hexagonal SiSn (P-6m2); PBE+D3(BJ); atomic volume: 27 A^3/atom